First-principles data

formula & space group & theory & L* value & colour parameter a* & b* & colour coordinate C* (CIELAB) \\
\hline
Pd3CrS4 & P-43m & r2SCAN meta-GGA & 66 & 0.00 & -5 & 5 \\
Zn2SrSb2 & Amm2 & r2SCAN+rVV10 & 72 & -1 & -7 & 7 \\
PtV3C & Imma & r2SCAN meta-GGA & 78 & 3 & -2 & 4 \\
Y2Pt3ZnSi4 & P-4m2 & r2SCAN meta-GGA & 70 & 3 & -2 & 3 \\
Pd2Ca2Si & C2/c & r2SCAN meta-GGA & 82 & -2 & 7 & 7 \\
Ga3MgSr2 & Fmmm & r2SCAN meta-GGA & 78 & 6 & 7 & 9 \\
LaRhCuSn2 & P21/m & r2SCAN meta-GGA & 73 & -1 & 6 & 6 \\
InZr4Mg & Cmmm & r2SCAN meta-GGA & 79 & -2 & 2 & 3 \\
Zr2CSb & R-3m & r2SCAN meta-GGA & 77 & -3 & 14 & 14 \\
Sn2AuLa & P21/m & r2SCAN meta-GGA & 79 & 1 & -1 & 1 \\
Ti5SbP2 & I4/mcm & r2SCAN meta-GGA & 76 & 1 & 8 & 8 \\
InPd3Sb8 & R-3 & r2SCAN+rVV10 & 83 & 0.00 & -1 & 1 \\
ordered Cu3Ge0.25Si0.75 & P4/mmm & r2SCAN meta-GGA & 90 & 0.00 & 23 & 23 \\
Y2MgIr4Sn3 & P-4m2 & r2SCAN meta-GGA & 76 & -3 & 2 & 4 \\
Zn2PtZr & Cmcm & r2SCAN meta-GGA & 79 & -3 & 2 & 4 \\
InPd4Ca5 & P4/mmm & r2SCAN meta-GGA & 84 & 0.00 & 13 & 13 \\
titanium (Ti) & Cmcm & r2SCAN meta-GGA & 80 & 2 & 1 & 2 \\
Sn4Sb2AsSe & Fmm2 & r2SCAN+rVV10 & 86 & -1 & -1 & 2 \\
RuNiMg4La2 & Amm2 & r2SCAN meta-GGA & 80 & 0.00 & -1 & 1 \\
ordered Hf0.5Zr0.5P & P63mc & r2SCAN meta-GGA & 77 & -2 & 11 & 11 \\
C15 Al2Sc & - & r2SCAN meta-GGA & 84 & -2 & 8 & 8 \\
ZnAu4Ca & Cmcm & r2SCAN meta-GGA & 89 & -1 & 9 & 9 \\
Ga4Pt3IrY2 & P-4m2 & r2SCAN meta-GGA & 77 & -2 & 5 & 5 \\
AgTl2F6 & P42/mnm & r2SCAN meta-GGA & 39 & -25 & 23 & 34 \\